V-substituted 2H-MoSe₂ (P63/mmc, 4.17% of Mo replaced, N_V = 6.7×10²⁰ cm⁻³), bulk layered crystal, periodic array of neutral dopants, at the undoped r2SCAN+rVV10 lattice, no spin-orbit coupling
functional: HSE06 on r2SCAN+rVV10 geometries
remark: this method missed its lab check
hole optical mass from rigid-band filling of the pure host to the same carrier concentration: 0.911 m₀
unscreened Drude plasma frequency of the pure host with equivalent rigid-band hole doping: 1.01 eV

AlSb (F-43m) with Be on 6.25% of the Al sites (1.1×10²¹ cm⁻³), periodic array of neutral dopants, at the undoped r2SCAN+rVV10 lattice, no spin-orbit coupling
functional: r2SCAN
remark: the same calculation in HSE06 missed its lab check
hole optical mass from rigid-band filling of the pure host to the same carrier concentration: 0.443 m₀
unscreened Drude plasma frequency of the pure host with equivalent rigid-band hole doping: 1.83 eV

2H-MoTe2 (P63/mmc) with Sb on 1% of the Te sites (2.6×10²⁰ cm⁻³), bulk layered crystal, periodic array of neutral dopants, at the undoped r2SCAN+rVV10 lattice, no spin-orbit coupling
functional: LAK on r2SCAN+rVV10 geometries
remark: the same calculation in HSE06 missed its lab check; the sampled k-points may miss some valleys
optical effective mass of the undoped host with the same number of holes in a jellium background: 1.14 m₀
unscreened plasma energy of the undoped host at the same hole concentration with a jellium background: 0.561 eV

Si3Ge (P-4m2) with Sb on 1.04% of the Si sites (3.8×10²⁰ cm⁻³), ordered alloy, periodic array of neutral dopants, site beside 2 Si and 2 Ge, at the undoped r2SCAN lattice, site symmetry mm2, no spin-orbit coupling
functional: HSE06 on r2SCAN geometries
remark: this method missed its lab check; another form is close in energy, and other methods may prefer it
rigid-band electron optical effective mass of the undoped host at equal carrier density: 0.422 m₀
unscreened Drude plasma frequency of the pure host with equivalent rigid-band electron doping: 1.11 eV

O-doped cubic BN (F-43m) with 6.25% of the N sites substituted (5.3×10²¹ cm⁻³), periodic array of neutral dopants, at the undoped r2SCAN lattice, no spin-orbit coupling
functional: LAK on r2SCAN geometries
remark: the same calculation in HSE06 missed its lab check
rigid-band electron optical effective mass of the undoped host at equal carrier density: 0.487 m₀
unscreened Drude plasma frequency of the pure host with equivalent rigid-band electron doping: 3.88 eV

α-Ga₂O₃ (R-3c) with a 3.12% Si fraction on the Ga sublattice (1.3×10²¹ cm⁻³), periodic array of neutral dopants, at the undoped r2SCAN lattice, no spin-orbit coupling
functional: HSE06 on r2SCAN geometries
remark: this method missed its lab check
rigid-band electron optical effective mass of the undoped host at equal carrier density: 0.422 m₀
unscreened Drude plasma frequency of the pure host with equivalent rigid-band electron doping: 2.06 eV

P-site-doped GaP (F-43m) with 7.7×10²⁰ Ge atoms per cm³ (3.12% of that sublattice), periodic array of neutral dopants, at the undoped r2SCAN lattice, no spin-orbit coupling
functional: r2SCAN
remark: the same calculation in HSE06 missed its lab check
hole optical mass from rigid-band filling of the pure host to the same carrier concentration: 0.456 m₀
unscreened Drude plasma frequency of the pure host with equivalent rigid-band hole doping: 1.53 eV

2H-MoS₂ (P63/mmc) with a substitutional Ta_Mo density of 5.8×10²⁰ cm⁻³ (3.12% of the Mo sublattice), bulk layered crystal, periodic array of neutral dopants, at the undoped r2SCAN+rVV10 lattice, no spin-orbit coupling
functional: TASK on r2SCAN+rVV10 geometries
remark: the same calculation in HSE06 missed its lab check
hole optical mass from rigid-band filling of the pure host to the same carrier concentration: 0.811 m₀
unscreened Drude plasma frequency of the pure host with equivalent rigid-band hole doping: 0.990 eV

α-Ga₂O₃ (R-3c) with a 4.17% Cl fraction on the O sublattice (2.6×10²¹ cm⁻³), periodic array of neutral dopants, at the undoped r2SCAN lattice, no spin-orbit coupling
functional: LAK on r2SCAN geometries
remark: the same calculation in HSE06 missed its lab check
rigid-band electron optical effective mass of the undoped host at equal carrier density: 0.533 m₀
unscreened Drude plasma frequency of the pure host with equivalent rigid-band electron doping: 2.59 eV

Si-site-doped SiGe (F-43m) with 7.3×10²⁰ Be atoms per cm³ (3.12% of that sublattice), ordered alloy, periodic array of neutral dopants, at the undoped r2SCAN lattice, no spin-orbit coupling
functional: TASK on r2SCAN geometries
remark: the same calculation in HSE06 missed its lab check
hole optical mass from rigid-band filling of the pure host to the same carrier concentration: 0.321 m₀
unscreened Drude plasma frequency of the pure host with equivalent rigid-band hole doping: 2.51 eV

Si₃Ge in the P-4m2 structure with 1.04% substitution of Si by P (dopant density 3.8×10²⁰ cm⁻³), ordered alloy, periodic array of neutral dopants, site beside 4 Si, at the undoped r2SCAN lattice, site symmetry -42m, no spin-orbit coupling
functional: TASK on r2SCAN geometries
remark: the same calculation in HSE06 missed its lab check; another form is close in energy, and other methods may prefer it
rigid-band electron optical effective mass of the undoped host at equal carrier density: 0.433 m₀
unscreened Drude plasma frequency of the pure host with equivalent rigid-band electron doping: 1.10 eV